Calculated properties

* ordered Hf0.5Zr0.5O2 (space group Pc), N incorporated on the O sublattice, on the O site with 1 Hf + 2 Zr neighbours at a mean 2.11 Å, net spin 0 μB at charge +3 and 1 μB at charge +2, in a metastable form at charge +2: r2SCAN (remark: it has rearranged away from the named sites; the carrier changes its orbital on the way; one vibration describes it poorly; from an extrapolated curve; such barriers missed their lab check, and real ones can be far lower) classical barrier for electron capture at charge state +3 (configuration-coordinate diagram) 0.00 eV, ΔE_b for e⁻ capture (Marcus), initial charge state +3 0.10 eV
* isolated Au adatom at the B-type step (triangular microfacet) on Ir(111): RPBE adatom energy at the step bottom relative to the terrace -0.421 eV
* interstitial oxygen near the interface between amorphous Al2O3 and the underlying amorphous InGaZn4O7, 6.7 Å into the amorphous InGaZn4O7 from interface 1, bonded to 2 O at charge +2, bonded to 1 Ga + 1 In + 2 Zn at charge -2: r2SCAN (remark: one site in one model; a metastable level in HSE06; the glass itself may hold the carrier; the same calculation in HSE06 missed its lab check) E_t − E_v (+1/0), a-InGaZn4O7 0.08 eV, E_t − E_v (0/-1), a-InGaZn4O7 0.80 eV, E_t − E_v (-1/-2), a-InGaZn4O7 0.31 eV
* 1T-HfS2 (space group P-3m1), Rh on Hf's site: HSE06 (remark: this charge state isn't settled) closest rhodium–sulfur distance, charge state +1 2.35 angstrom, off-center distance of the Rh dopant, charge state +1 0.46 angstrom, closest rhodium–sulfur distance, charge state -1 2.43 angstrom, off-center distance of the Rh dopant, charge state -1 0.00 angstrom
* La substituted at the Ta position in non-crystalline Ta50C25N25, mean over sites: RPBE on r²SCAN geometries (remark: not checked against measurements; a learned potential made the glass; only 1 site gave a value; sites were chosen for an easy hop of the host's atom) migration barrier into a neighboring Ta vacancy 1.03 eV
* tetragonal Ta2Si (space group I4/mcm), freestanding [100]-oriented nanowire, 0.83 nm in diameter,, 21 atoms per repeat, as Ta14Si7: r2SCAN (remark: magnetic here, unlike the bulk, perhaps spuriously; functionals differ widely on its moments; another spin state competes; another spin state is nearly tied, and may conduct very differently) Fermi-level DOS per atom 0.368 states/(eV atom)
* beta-Ga2O3, P incorporated on the O sublattice, on the O site with 3 Ga neighbours at a mean 1.87 Å, net spin 1 μB at charge +2 and 0 μB at charge +1, in a metastable form at charge +2: HSE06 (remark: one charge is never the lowest (negative U); such values missed their lab check) reorganisation energy λ for q = +2, starting at the q = +1 equilibrium geometry 0.98 eV, dimensionless Huang–Rhys coupling constant S for the defect relaxing in charge state +2 from its charge +1 geometry 25, effective phonon energy ħΩ in charge state +2, along the +2/+1 configuration coordinate 31 meV, reorganisation energy λ for q = +1, starting at the q = +2 equilibrium geometry 1.17 eV, dimensionless Huang–Rhys coupling constant S for the defect relaxing in charge state +1 from its charge +2 geometry 29, effective phonon energy ħΩ in charge state +1, along the +2/+1 configuration coordinate 35 meV
* W(C2H5)Cl4* + H* → WCl4* + C2H6* on W(110): r²SCAN+rVV10//rev-vdW-DF2 (remark: this method puts whole depositions too far uphill) reaction energy relative to isolated adsorbed species, without coadsorbate interactions 0.27 eV
* zinc-blende GaAs, complex formed by a H interstitial and N incorporated on the As sublattice, net spin 1 μB at charge 0 and 0 μB at charge -1, in a metastable form at charge 0: r2SCAN (remark: this method missed its lab check) transition level ε(0/−) measured from the VBM 0.55 eV, transition level ε(0/−) measured down from the CBM 0.41 eV
* product complex of the gas-phase ligand exchange Mo((CH3)3CN)2(N(CH3)2)2 + AlH(CH3)2 → MoH((CH3)3CN)2(N(CH3)2) + Al(N(CH3)2)(CH3)2, singlet: PBE0-D3(BJ)//ωB97X-D3(BJ) (remark: not checked against measurements) H − H(separated reactants) at 298 K -205.9 kJ mol⁻¹
* single Mg atom adsorbed on Ru(10-10): transition-state theory on RPBE with PBEsol's prefactor (remark: the same calculation in r2SCAN+rVV10 missed its lab check on barriers; the program warned about an electronic state; the slab's magnetism may be an artefact) per-path rate constant for hopping in the lowest-barrier direction at 25 °C 4.5e+10 s⁻¹, per-path rate constant for hopping in the lowest-barrier direction at 100 °C 1.1e+11 s⁻¹
* pristine (110) face of NiAl, ordered monolayer of the amine C18H39N (R-NH2 → RNH2*, R = octadecyl), 4.33 molecules per nm², 1 per cell: optB88-vdW on rev-vdW-DF2 geometries (remark: not checked against measurements; noisy by about 0.05 eV) work function Φ of the uncoated substrate 4.92 eV
* 4H-SiC(0001) slab with one OH adsorbed on every first-layer Si atom, band of the bend of OH bonded to Si (9 modes per cell) at the reacting site before the step O-H* + MoO2Cl2 → O-MoO2Cl* + HCl, 1.0 nm² cell: PBEsol (remark: not checked against measurements; an idealized termination; rough, from few k-points) absolute IR intensity A per cell (E ∥ surface, both directions summed) 1500 km/mol
* hydrolytic cleavage of the silicon–oxygen bond of the SiO2 model compound Si(OSiH3)F2-OSiH3 by H3O⁺ in aqueous acid, 2 further explicit waters, etchant at 1 mol/L, an alternative to the lowest path found, associative path: PBE0-D3(BJ)/SMD//B3LYP-D4 (remark: this method missed its lab check; probably too high, as the hydronium must stay beside the bond) overall free-energy barrier ΔG‡ (25 °C, largest climb from the reactants or any earlier minimum) 84.1 kJ mol⁻¹
* SrZrO3 perovskite (1 Al replacing Zr, 1 H interstitial, 8-f.u. cell), lowest arrangement found, stress-free, space group P1, pseudocubic axes a ≤ b ≤ c, single domain at 0 K and fixed strain: PBEsol (remark: the same calculation in r2SCAN+rVV10 missed its lab check; the cell is polar, so this may be a frozen ferroelectric's response) lowest principal static dielectric constant 28.4, intermediate principal static dielectric constant 33.6, highest principal value of the static permittivity tensor 62.7
* polar orthorhombic (Pca21) HfO2 with Sr on 3.12% of the cation sites and Ta on 6.25% of the cation sites, stress-free, one quasi-random Hf29Ta2SrO64 cell, uniform polarization reversal with the polar and spacer layers swapping roles: HSE06 on r²SCAN+rVV10 geometries (remark: not checked against measurements; may be too low, as this method's own top may lie elsewhere; another path to the same state is lower) polarisation switching barrier 34.2 meV per formula unit
* heavily Si-doped GaAlAs2 (P-4m2) with 3.12% substitution on the Al sublattice (3.4×10²⁰ cm⁻³), ordered alloy, periodic array of neutral dopants, at the undoped r2SCAN lattice, no spin-orbit coupling: TASK on r²SCAN geometries (remark: the same calculation in HSE06 missed its lab check) optical mass for the same number of electrons added to the frozen bands of the undoped host 0.281 m₀, unscreened plasma energy of the undoped host in the rigid-band approximation at the same electron concentration 1.30 eV
* SiO2 on Si0.75Ge0.25(001) strained to Si, O atom (bonded to 2 Si at 1.62 to 1.68 Å with an angle of 124°; 2.6 Å from the defect's centre; 1.5 Å into the amorphous SiO2 from the interface) at an O vacancy (charge 0; 1.8 Å into the amorphous SiO2 from the interface) in a stack: PBEsol ΔSCF on HSE06 geometries (remark: atoms' shifts narrowly missed their lab check; one small model of the interface; the alloy is an ordered stand-in) oxygen 1s binding energy minus its average over the interior of the amorphous SiO2 lacking the defect -1.15 eV, ΔE_init(O 1s) relative to the mean binding energy inside defect-free a-SiO2 -0.08 eV, final-state contribution to the O 1s core-level shift relative to the mean line inside defect-free amorphous SiO2 -1.07 eV
* gaseous MnCp(CO)(SMe2), name: carbonyl(cyclopentadienyl)(dimethyl sulfide)manganese: ωB97M-V without VV10//ωB97X-D3(BJ) magnitude of the dipole moment 4.58 D
* amorphous HfO2 with a surface OH density of 6.7 nm⁻², surface Hf atom (bonded to 6 O, and to Cl of the adsorbate; 3.2 Å below the adsorbate-free surface's top heavy atom; one of 2 alike) beside reacted WCl6 (split into Cl5W (on Hf and O) and Cl (on Hf)), coverage 0.84 per nm²: r²SCAN ΔSCF on r²SCAN+rVV10 geometries (remark: its lab check passed, but had no case like this; one small patch, and a learned potential made the glass; its calibration, in a metal, may not carry over; other products may be lower; less sure for a transition metal in a compound) Hf 4f7/2 core ionization energy (relative to the vacuum level of the surface with no adsorbate, calibrated using one experimental peak) 21.23 eV
* the reaction SiH2I2* → SiH2I* + I* on Si-terminated CoSi2(111) precovered with 6.3 CH2CHCH2 per nm², 1.12 nm² cell: r²SCAN+rVV10//rev-vdW-DF2 (remark: the same calculation in rev-vdW-DF2 missed its lab check on clean surfaces' barriers; the surface itself rearranges; the search may have missed a lower arrangement of the layer; a lower path may have been missed; no saddle, and the path may rise further) proposed-path barrier height above the adsorbed initial state 2.28 eV, peak energy of the proposed reaction pathway with respect to the gaseous reactant 1.78 eV
* reaction Mo(CH3NCH2)(N(CH3)2)* → Mo(N(CH3)2)* + CH3NCH2* on Si-terminated Mo3Si(110) precovered with 14.8 Si per nm², 1.35 nm² cell: r²SCAN+rVV10//rev-vdW-DF2 (remark: the same calculation in rev-vdW-DF2 missed its lab check on clean surfaces' barriers; the layer has a lower arrangement that the search missed; the saddle has no imaginary mode on a rigid slab) change in apparent activation energy relative to the clean surface, both measured from the gas phase -0.37 eV
* germanium vacancy (V_Ge) in the vicinity of the Ge(001)-GeO2 interface, 3.5 Å into the Ge from interface 1, at a site bonded to 4 Ge: HSE06 (remark: one site in one model; one charge is only metastable; this method missed its lab check) vertical charge transition level above the Ge VBM (charge -4 → -3) 0.94 eV, E(q = -3, geometry of q = -4) − E(q = -3, relaxed geometry) 0.07 eV, total mass-weighted displacement, -3/-4 2.7 amu^½ Å
* amorphous In-Zn-O with In:Zn = 2:1, O atom (neighbours Zn at 2.00 Å (which has 4 O), In at 2.07 Å (6 O), In at 2.15 Å (6 O), Zn at 2.16 Å (5 O)), defect-free, quenched sample 8, 1 eV broadening, energy scale calibrated to ZnO's measured peak: r²SCAN with a full core hole (remark: such values missed their lab check; a learned potential made the glass) E_onset (O K-edge, σ = 0.25 Mb) 531.53 eV, absorption-weighted mean photon energy ⟨E⟩ at the O K edge from 528 to 548 eV 538.46 eV, location of the 1st of 3 maxima in the O K-edge absorption cross-section 533.8 eV, O K-edge absorption peak energy (2nd of 3 peaks) 538.6 eV, O K-edge absorption peak energy (3rd of 3 peaks) 545.5 eV